Computed values

Within ωB97M-V//r²SCAN+rVV10, acetic acid adsorbed on bare Ge(111), with adatoms and rest atoms (2×2) (coverage 0.60 per nm², reacted: 1 of its O on 1 Ge, 1 of its C on 1 Ge, inserted into a surface bond, and in the surface 1 Ge-Ge bond opened) (remark: the same calculation in r2SCAN+rVV10 missed its lab check; other products may be lower) is found to have an adsorption energy with surface reaction, referenced to the gas-phase molecule (exothermic negative) of -0.68 eV.
an isolated Ag adatom on H-terminated 4H-SiC(0001) (one H per topmost Si) was studied in transition-state theory on PBEsol with r²SCAN+rVV10's prefactor (remark: the same calculation in r2SCAN+rVV10 missed its lab check on barriers; only a scale, as the barrier is under 3 kT), where its k_hop per path along the easiest direction (T = 25 °C) equals 8.1e+10 s⁻¹, its k_hop per path along the easiest direction (T = 100 °C) equals 1.2e+11 s⁻¹, its k_hop per path along the easiest direction (T = 250 °C) equals 1.7e+11 s⁻¹ and its k_hop per path along the easiest direction (T = 400 °C) equals 2.2e+11 s⁻¹.
Within rev-vdW-DF2, O-precovered Ru(10-15) (8.9 O per nm²) with adsorbed COOH (supercell area of 1.35 nm²) (remark: the search may have missed a lower arrangement of the layer) is found to have a smallest bond length between O of the adsorbate and Ru of the surface of 2.17 Å, a smallest bond length between C of the adsorbate and Ru of the surface of 2.07 Å, a max. O-C bond length (adsorbate) of 1.32 Å and an adsorbate O–H bond length of 0.98 Å.
Within r²SCAN ΔSCF, B substituting for Be adjacent to H at an interstitial site (B(Be)–H(i)) in wurtzite BeO in P63mc, hexagonal (charge 0, atom: O with 1 B at 1.52 Å and 3 Be at 1.67 to 1.73 Å, 1.5 Å from the defect) (remark: such values missed their lab check) is found to have an O 1s core-level shift (CLS) referenced to the ideal bulk crystal of 0.76 eV, an initial-state term of ΔEB(O 1s) (defective minus perfect crystal) of 0.96 eV and a final-state contribution to the O 1s core-level shift relative to the perfect crystal of -0.20 eV.
Within HSE06 (relaxed in HSE06), hydrogen interstitial in a-SnO2 (average over samples, Fermi energy at the conduction band bottom, with respect to ½H2) (remark: a learned potential made the glass; not checked against measurements) is found to have a formation energy at the most stable site in charge state +1 of -1.82 eV and a ΔEf(q = -1) at the lowest-energy site, with q = -1 limited to the hydride of 0.64 eV.
Within HSE, Fe at an interstitial site (Fe(i)) in wurtzite GaN in P63mc, hexagonal (net charge: +2, number of unpaired electrons: 4) (remark: the force constants are rough) is found to have an on-site force constant of Fe along the softest direction of 9.7 eV/Å², a Fe self-force constant in the principal direction of intermediate stiffness of 16.4 eV/Å² and a largest eigenvalue of the on-site force-constant matrix of Fe of 16.4 eV/Å².
Within r²SCAN, an O atom (bonded to 3 Ga at 1.80 to 1.89 Å) in amorphous Ga2O3 (defect-free, quenched sample 7) (remark: such values missed their lab check; a learned potential made the glass) is found to have a nuclear quadrupole coupling constant C_Q of ¹⁷O of 6.73 MHz and an electric field gradient asymmetry parameter of 0.16.
the silicon nitride wet-etch step in which two HF molecules cleave the Si-N bond of the model cluster Si(NHSiH3)(OH)2-NHSiH3 in water (with 3 extra water molecules treated explicitly, 1 mol L⁻¹ preassembled etchant, via an associative pathway) was studied in PBE0-D3(BJ)/SMD//B3LYP-D4 (remark: this method missed its lab check; ωB97M-V's Si-N barriers are far below those from measured etch rates), where its effective activation Gibbs energy at 25 °C (maximum rise above the lowest preceding minimum, reactants included) equals 49.1 kJ/mol and its log₁₀(k_TST/s⁻¹) per bond (25 °C, [preassociated etchant] = 1 M) equals 4.2.
the aqueous cleavage of the Si-Br bond of Si(SiH3)3-Br (a cluster model of silicon after a halogen's etch) by F⁻ (6 further explicit waters, etchant at 1 mol/L, associative path) was studied in PBE0-D3(BJ)/SMD//B3LYP-D4 (remark: this method missed its lab check), where its reactant-complex free energy at 25 °C, referenced to the free reactants equals 31.4 kJ/mol, its ΔG(INT) vs. separated reactants (adduct, 25 °C) equals -23.6 kJ/mol and its ΔG of the product complex vs. separated reactants (25 °C) equals -40.3 kJ/mol.
Within r²SCAN+rVV10, a shorted capacitor of polar (Pca21) Hf0.5Zr0.5O2 (111) between Ir(111) electrodes (6 cation planes thick, ordered alloy, fcc Ir strained to fit the film, abrupt single-domain model, polarization counted from cubic fluorite, polarized from bottom to top, with one O vacancy just under cation plane 3 from the bottom (by its place in the cubic fluorite), on a site that is threefold in the bulk, one per 45 Å², neutral cell, planes counted from the interface that the polarization points away from) (remark: not checked against measurements) is found to have an out-of-plane polar off-centering of cations relative to anions in cation plane 1 of -0.08 Å, an out-of-plane polar off-centering of cations relative to anions in cation plane 2 of -0.05 Å, an out-of-plane polar off-centering of cations relative to anions in cation plane 3 of 0.21 Å, an out-of-plane polar off-centering of cations relative to anions in cation plane 4 of 0.23 Å, an out-of-plane polar off-centering of cations relative to anions in cation plane 5 of 0.23 Å and an out-of-plane polar off-centering of cations relative to anions in cation plane 6 of 0.31 Å.
Within r²SCAN-D4//ωB97X-D3(BJ), the gas-phase ligand exchange Ti(CH3)CpCl2 + Al(CH3)3 → Ti(CH3)2CpCl + Al(CH3)2Cl (remark: not checked against measurements) is found to have a H(TS) − ΣH(isolated starting reactants) at 298 K for step 2 of 2 on the singlet path of 4.1 kJ/mol.
Within r²SCAN+rVV10, the etch step *AsH2 + *AsH → *As + AsH3(g) (AsH3 forming from AsH2 and a neighbouring AsH; once the site has reacted with 3 HBr) on GaAs(110) (clean surface) (cell area 1.35 nm²) is found to have a difference in outward supercell dipole between the transition state and the starting surface (TS minus surface) of 0.19 e Å.
Within GGA-PBEsol, the band of the O-H stretch of OH bonded to two Al (2 modes per cell) at the reacting site after the step O-SiMe3* + ZnEt2 → O-ZnEt* + SiMe3Et (earlier: SiMe3(NMe2) binds at O-H and loses NMe2 as HNMe2) on hydroxylated α-Al2O3(0001) with a bridging OH density of 15.3 nm⁻² (1.4 nm² surface cell) (remark: not checked against measurements; another conformer than in r2SCAN+rVV10; the product may have lower forms) is found to have an IR intensity per cell with the field normal to the surface of 21 km/mol.
Within r²SCAN+rVV10, the band of the Ti-O stretch of OH bonded to Ti (mixed with the bend of OH bonded to Ti; torsion of OH bonded to Ti; the higher in wavenumber of 2 such; 4 modes per cell) on hydroxylated anatase TiO2(001), with 4.7 terminal OH per nm² (1.3 nm² cell) (remark: the real surface's full reconstruction is left out) is found to have a mean length of the bonds involved in the stretch of 1.770 Å, a longitudinal interatomic force constant (Cartesian IFC) of the bond of 23.0 eV/Å² and a band composition (share of the assigned motion) of 58 %.
Within r²SCAN+rVV10, a neutral As atom on Si's site in clean Si(001)-2×1, strained by −1.5% in its plane (2.29 nm² cell) (remark: a carrier lies partly on the slab's underside) is found to have a change in the cell's outward dipole (with As in the sixth atomic layer, from the slab with As in the ninth atomic layer) of 0.28 e Å.
Within DD-PBE0, fluorine interstitial in a-InGaZnO4 (site where it relaxes to a fluoride ion in the -1 charge state, d(F–Zn) = 1.98, 2.10, 2.28 Å, EF = EC, μ_F = ½E(F2)) (remark: a learned potential made the glass; not checked against measurements; one site in one model) is found to have a ΔEf (charge -1) of -3.93 eV.
A surface N atom (bonded to 2 H and Si, and to Si of the adsorbate; donating an H bond to N; level with the adsorbate-free surface's top heavy atom; one of 2 alike) beside intact adsorbed SiH2Cl2 on β-Si3N4(10-10) surface with 4.5 NH2 and 4.5 NH groups per nm² (θ = 0.76 nm⁻²) was studied in r²SCAN ΔSCF on r²SCAN+rVV10 geometries (remark: its lab check passed, but had no case like this), where its N 1s BE (vs. E_vac of the adsorbate-free surface, one-point calibration to experiment) equals 403.41 eV, its ΔEB(N 1s) relative to the substrate line equals 2.06 eV, its initial-state N 1s chemical shift referenced to the substrate signal equals 1.40 eV and its core-hole screening contribution to the N 1s BE shift relative to the substrate signal equals 0.66 eV.
Within r²SCAN+rVV10, a freestanding (011)-oriented ZrO2 thin film 8 cation layers thick, cut from the ferroelectric orthorhombic Pca2_1 phase (biaxially strained by -1.5%, bare surfaces, polar axis [001]) (remark: not checked against measurements; it may have no barrier to the lower form; only metastable) is found to have an average bond length of 2-fold coordinated O at the positive polar surface of 2.01 Å, a mean net Bader charge of O coordinated to 2 metal atoms at the positive polar face of -1.27 e, an average bond length of 3-fold coordinated O at the positive polar surface of 2.15 Å and a mean net Bader charge of O coordinated to 3 metal atoms at the positive polar face of -1.34 e.
N at a subsurface interstitial site of Mo(100) (N: 1.3 at./nm², strongest-binding site ≤ 2.15 Å deep) was studied in RPBE on rescaled rev-vdW-DF2 geometries (remark: the same calculation in rev-vdW-DF2 missed its lab check on pure metals; run without spin, though it may be magnetic), where its E_abs = E(host + N) − E(host) − [E(NH3, gas) − 3/2 E(H2, gas)] equals 1.02 eV.
the reaction AlH(CH3)2* → AlH(CH3)* + CH3* on Al/Sc-terminated Al3Sc(111) precovered with 2.5 acac per nm² (2.03 nm² cell, acac: acetylacetonate) was studied in rev-vdW-DF2 (remark: this method puts whole depositions too far uphill), where its reaction energy for separately adsorbed reactants and products equals -0.50 eV.
Within r²SCAN+rVV10, CuGaP2S6 monolayer, CuInP2S6 structure type (in a form with the mobile ion in the middle plane, moved towards the other metal, on the polar form's lattice) (remark: not checked against measurements) is found to have an energy measured from the polar state of 216.85 meV per 10-atom cell.
Within r²SCAN+rVV10, a neutral S atom on Si's site in clean silicon (001) 2×1 surface under an equibiaxial in-plane strain of −3.0% (2.22 nm² supercell) (remark: its electronic state is in doubt) is found to have an average length of the S–host bonds in the third atomic layer, directly beneath a dimer row of 2.35 Å and an average S–host bond length for S in the sixth atomic layer of 2.40 Å.
Within r²SCAN, an O vacancy near the interface of SiO2 on Si-strained Si0.75Ge0.25(001) (2.0 Å into the amorphous SiO2 from interface 1, total charge 0, reaction: Si-Si + HF → Si-F + H-Si) (remark: one path at one site in one model; may include a change elsewhere in the stack; only H's modes are counted; not checked against measurements) is found to have a zero-point energy contribution to the forward reaction barrier for hydrogen (¹H) of -0.159 eV, a zero-point energy correction to the forward activation energy, with deuterium of -0.112 eV, a zero-point correction to the reverse barrier with hydrogen of -0.095 eV, a ZPE(transition state) − ZPE(final state) for deuterium of -0.067 eV, a reaction ZPE change, products minus reactants, with ¹H of -0.063 eV and a ZPE correction to ΔE_rxn with D in place of H of -0.045 eV.
Al3Ni in Pnma, orthorhombic (Fe3C-type structure (c < a < b), uniaxial tension along [010]) was studied in RPBE (remark: past the first instability in r2SCAN), where its true stress at 15% tensile strain equals 11.2 GPa.
Within harmonic transition-state theory on RPBE//rev-vdW-DF2, the reaction Ti(CH3)2Cp2* → Ti(cyclo[CCHCHCHCH])(CH3)2(Cp)* + H* on Si-terminated C54-TiSi2(111) precovered with 7.7 CH3 per nm² (1.82 nm² cell) (remark: the surface itself rearranges; may be too fast, as any rise to the separated fragments isn't counted) is found to have a log10(reaction probability per collision from the gas) at 300 °C, site blocking by the layer ignored of -41.1.
a Ga vacancy near the interface of HfO2 on GaN(0001) (0.9 Å into the GaN from interface 1, the Ga face, (0001), of GaN against HfO2, at a site bonded to 3 N + 1 O, Fermi level at the VBM of GaN, against α-Ga) was studied in r²SCAN (remark: one site in one model; includes a wider rearrangement of the stack; not checked against measurements), where its ΔEf, charge state 0 equals 7.09 eV.
Within r²SCAN+rVV10, a t-Hf0.5Zr0.5O2 (100) slab in vacuum (P42/nmc, 8 cation layers) (indices defined for lattice constants 3.6, 3.6, 5.2 Å, hafnium and zirconium occupying alternate planes, double-sided adsorption with 1 HF per side in a 37 Å² cell) (remark: not checked against measurements; it may have no barrier to the lower form; only metastable) is found to have a distance between cation planes 1 and 2, counting inward from the surface (average of top and bottom faces) of 1.457 Å, a distance between cation planes 2 and 3, counting inward from the surface (average of top and bottom faces) of 2.035 Å, a distance between cation planes 3 and 4, counting inward from the surface (average of top and bottom faces) of 1.649 Å and a distance between cation planes 4 and 5, counting inward from the surface (average of top and bottom faces) of 1.923 Å.
Within rev-vdW-DF2, a single WS2 sheet placed on a single polar sheet of CuBiP2S6 ((2×2)/(1×1) heterostructure, polar layer lattice-matched by strain and polarized away from the WS2 on its Cu-free face) (remark: not checked against measurements; this method probably binds layers somewhat too strongly) is found to have an interlayer binding energy Eb of 16.79 meV/Å^2.
Within RPBE//r²SCAN+rVV10, the reaction Hf* + 4 Cl* + H2O(g) → Hf vacancy + HfCl3(OH)(g) + HCl(g) at a top Hf atom (originally bonded to 4 O and 3 Cl) on Cl-terminated (-111) surface of monoclinic HfO2 with 9.2 Cl atoms per nm² (1.31 nm² supercell) (remark: r2SCAN+rVV10 missed its lab check on which materials etch; includes the strain of a crowded layer; may include a rearrangement of the surface) is found to have an energy change of the overall reaction per etched atom of -2.19 eV.
the Si-terminated PtSi(011) surface covered by a layer of O atoms (b shortest, c longest axis, O at 5.1 atoms/nm²) was studied in rev-vdW-DF2 (remark: this method missed its lab check on pure metals; the layer reconstructs the surface, and other reconstructions may be lower), where its average O adsorption energy referenced to gaseous H2O less H2, negative if exothermic equals -1.03 eV.
Ru diffusion along the Σ7 (321)[-111] symmetric tilt grain boundary in fcc Ir was studied in r²SCAN (remark: this method missed its lab check), where its diffusion activation energy along [-111], including any defect formation equals 2.93 eV and its diffusion activation energy along [1-45], including any defect formation equals 2.95 eV.
Li on C's site in C in Fd-3m (net spin 2 μB at charge -1 and 1 μB at charge -2) was studied in DD-r²SCAN, where its E(2−/−) - E_VBM equals 3.44 eV and its E_CBM - E(2−/−) equals 2.15 eV.